Computed values

lithium tetraselenophosphate (I4̄2m) / PET-OMAD-S (machine-learned potential) / elastic stiffness coefficient c44: 13.67 GPa / Poisson's ratio from the Hill-averaged bulk and shear moduli: 0.378 / polycrystalline P-wave velocity: 3.413 km s⁻¹ / polycrystalline transverse sound velocity: 1.514 km s⁻¹ / Debye temperature derived from elastic moduli: 180.3 K
CrIr₂ (I4/mmm) / SevenNet-0 (machine-learned potential) / elastic stiffness coefficient c44: 89.99 GPa / largest normal-mode wavenumber at the simulation cell's Brillouin-zone center: 270.2 cm-1 / Poisson's ratio from the Hill-averaged bulk and shear moduli: 0.409 / polycrystalline P-wave velocity: 4.438 km s⁻¹ / polycrystalline transverse sound velocity: 1.742 km s⁻¹ / Debye temperature derived from elastic moduli: 246.4 K
MgSc₂GeO₆ (R3), in the MgSc₂HfO₆ lattice / MACE-MPA-0 (machine-learned potential) / elastic stiffness coefficient c44: 59.18 GPa / Poisson's ratio from the Hill-averaged bulk and shear moduli: 0.231 / polycrystalline P-wave velocity: 7.020 km s⁻¹ / polycrystalline transverse sound velocity: 4.153 km s⁻¹ / Debye temperature derived from elastic moduli: 600.5 K
NiAu₈ (I4/mmm) / PET-OMat-S (machine-learned potential) / elastic stiffness coefficient c44: 27.99 GPa / Poisson's ratio from the Hill-averaged bulk and shear moduli: 0.452 / polycrystalline P-wave velocity: 2.993 km s⁻¹ / polycrystalline transverse sound velocity: 0.883 km s⁻¹ / Debye temperature derived from elastic moduli: 116.2 K
BeCdSnPbP₄ (I4̄) / MACE-MPA-0 (machine-learned potential) / elastic stiffness coefficient c44: 35.91 GPa / Poisson's ratio from the Hill-averaged bulk and shear moduli: 0.313 / polycrystalline P-wave velocity: 4.526 km s⁻¹ / polycrystalline transverse sound velocity: 2.360 km s⁻¹ / Debye temperature derived from elastic moduli: 274.3 K
Mo₂CrPtN (P4/mmm) / MACE-MPA-0 (machine-learned potential) / elastic stiffness coefficient c44: 115.4 GPa / Poisson's ratio from the Hill-averaged bulk and shear moduli: 0.322 / polycrystalline P-wave velocity: 6.128 km s⁻¹ / polycrystalline transverse sound velocity: 3.143 km s⁻¹ / Debye temperature derived from elastic moduli: 444.2 K
MgRuPtIn (P4/mmm) / SevenNet-0 (machine-learned potential) (remark: doubtful: it relaxed to a cell whose proportions differ from the given one's by over 8%) / elastic stiffness coefficient c44: 57.48 GPa / Poisson's ratio from the Hill-averaged bulk and shear moduli: 0.388 / polycrystalline P-wave velocity: 4.058 km s⁻¹ / polycrystalline transverse sound velocity: 1.737 km s⁻¹ / Debye temperature derived from elastic moduli: 228.8 K
HfFe₄Pd (F4̄3m) / HSE / elastic stiffness coefficient c44: 78.18 GPa / largest on-site spin moment: 2.998 μB / Poisson's ratio from the Hill-averaged bulk and shear moduli: 0.278 / polycrystalline P-wave velocity: 4.915 km s⁻¹ / polycrystalline transverse sound velocity: 2.727 km s⁻¹ / Debye temperature derived from elastic moduli: 372.5 K
Fe₃CoPt₄ (P4/mmm) / EAM (force field) / elastic stiffness coefficient c44: 90.34 GPa / Poisson's ratio from the Hill-averaged bulk and shear moduli: 0.375 / polycrystalline P-wave velocity: 4.277 km s⁻¹ / polycrystalline transverse sound velocity: 1.915 km s⁻¹ / Debye temperature derived from elastic moduli: 274.5 K
LiRuNiGa (F4̄3m) / LDA / elastic stiffness coefficient c44: 95.90 GPa / Poisson's ratio from the Hill-averaged bulk and shear moduli: 0.326 / polycrystalline P-wave velocity: 5.613 km s⁻¹ / polycrystalline transverse sound velocity: 2.854 km s⁻¹ / Debye temperature derived from elastic moduli: 420.7 K
Ta₃Au₂ (I4/mmm) / EAM (force field) (remark: doubtful: it relaxed to a cell whose proportions differ from the given one's by over 8%) / elastic stiffness coefficient c44: 65.05 GPa / Poisson's ratio from the Hill-averaged bulk and shear moduli: 0.375 / polycrystalline P-wave velocity: 3.564 km s⁻¹ / polycrystalline transverse sound velocity: 1.595 km s⁻¹ / Debye temperature derived from elastic moduli: 203.5 K
YSc2In2N5 (I4/mmm) / PET-OMat-S (machine-learned potential) / elastic stiffness coefficient c44: 111.3 GPa / Poisson's ratio from the Hill-averaged bulk and shear moduli: 0.231 / polycrystalline P-wave velocity: 7.054 km s⁻¹ / polycrystalline transverse sound velocity: 4.174 km s⁻¹ / Debye temperature derived from elastic moduli: 587.4 K
Ti₆CoGa₂ (P6̄2m) / MACE-MPA-0 (machine-learned potential) / elastic stiffness coefficient c44: 62.18 GPa / Poisson's ratio from the Hill-averaged bulk and shear moduli: 0.307 / polycrystalline P-wave velocity: 5.569 km s⁻¹ / polycrystalline transverse sound velocity: 2.940 km s⁻¹ / Debye temperature derived from elastic moduli: 390.3 K
Zr₃Co₂Sn₃ (P6̄2m) / PET-OMat-S (machine-learned potential) / elastic stiffness coefficient c44: 67.20 GPa / Poisson's ratio from the Hill-averaged bulk and shear moduli: 0.321 / polycrystalline P-wave velocity: 4.586 km s⁻¹ / polycrystalline transverse sound velocity: 2.356 km s⁻¹ / Debye temperature derived from elastic moduli: 292.7 K
Ca₂CuFeO₃Se (P4/nmm) / PET-OMat-S (machine-learned potential) / elastic stiffness coefficient c44: 39.84 GPa / Poisson's ratio from the Hill-averaged bulk and shear moduli: 0.299 / polycrystalline P-wave velocity: 5.628 km s⁻¹ / polycrystalline transverse sound velocity: 3.015 km s⁻¹ / Debye temperature derived from elastic moduli: 409.8 K
CoPt₁₂Ni₃ (P4/mmm) / MACE-MPA-0 (machine-learned potential) / elastic stiffness coefficient c44: 100.8 GPa / Poisson's ratio from the Hill-averaged bulk and shear moduli: 0.351 / polycrystalline P-wave velocity: 4.378 km s⁻¹ / polycrystalline transverse sound velocity: 2.096 km s⁻¹ / Debye temperature derived from elastic moduli: 286.8 K
ZnHg₄Se₂Te₃ (I4̄m2) / SG4 / elastic stiffness coefficient c44: 20.73 GPa / Poisson's ratio from the Hill-averaged bulk and shear moduli: 0.356 / polycrystalline P-wave velocity: 2.958 km s⁻¹ / polycrystalline transverse sound velocity: 1.399 km s⁻¹ / Debye temperature derived from elastic moduli: 149.3 K
MgZn₆Se₅Te₂ (R3m) / PET-OMAD-S (machine-learned potential) / elastic stiffness coefficient c44: 19.48 GPa / Poisson's ratio from the Hill-averaged bulk and shear moduli: 0.313 / polycrystalline P-wave velocity: 4.053 km s⁻¹ / polycrystalline transverse sound velocity: 2.113 km s⁻¹ / Debye temperature derived from elastic moduli: 242.3 K
Ta₁₀Si₆C (P3̄1m) / PET-OMat-S (machine-learned potential) / elastic stiffness coefficient c44: 113.1 GPa / Poisson's ratio from the Hill-averaged bulk and shear moduli: 0.266 / polycrystalline P-wave velocity: 5.361 km s⁻¹ / polycrystalline transverse sound velocity: 3.029 km s⁻¹ / Debye temperature derived from elastic moduli: 403.9 K
SnAs₄Se₇ (P3̄m1) / rev-vdW-DF2 / elastic stiffness coefficient c44: 32.50 GPa / Poisson's ratio from the Hill-averaged bulk and shear moduli: 0.230
MgZn₃S₃Te (R3m) / PET-OMat-S (machine-learned potential) / elastic stiffness coefficient c44: 24.26 GPa / Poisson's ratio from the Hill-averaged bulk and shear moduli: 0.289 / polycrystalline P-wave velocity: 4.757 km s⁻¹ / polycrystalline transverse sound velocity: 2.593 km s⁻¹ / Debye temperature derived from elastic moduli: 302.2 K
LuNdO2 (R-3m) / SevenNet-0 (machine-learned potential) / elastic stiffness coefficient c44: 57.20 GPa / Poisson's ratio from the Hill-averaged bulk and shear moduli: 0.296 / polycrystalline P-wave velocity: 4.278 km s⁻¹ / polycrystalline transverse sound velocity: 2.301 km s⁻¹ / Debye temperature derived from elastic moduli: 313.7 K
Hf₃W₂C₂N₃ (R3m) / MACE-MPA-0 (machine-learned potential) / elastic stiffness coefficient c44: 121.7 GPa / Poisson's ratio from the Hill-averaged bulk and shear moduli: 0.299 / polycrystalline P-wave velocity: 5.603 km s⁻¹ / polycrystalline transverse sound velocity: 3.000 km s⁻¹ / Debye temperature derived from elastic moduli: 444.5 K
CdZnPbSe₄ (I4̄) / PET-OMat-S (machine-learned potential) / elastic stiffness coefficient c44: 20.03 GPa / Poisson's ratio from the Hill-averaged bulk and shear moduli: 0.258 / polycrystalline P-wave velocity: 2.770 km s⁻¹ / polycrystalline transverse sound velocity: 1.583 km s⁻¹ / Debye temperature derived from elastic moduli: 169.7 K